Within r2SCAN, CaPd4Ag8 (No. 139) is found to have a reflectivity (450 nm) of 50 %, a reflectivity (550 nm) of 54 %, a reflectivity (633 nm) of 58 % and a reflectivity (650 nm) of 59 %.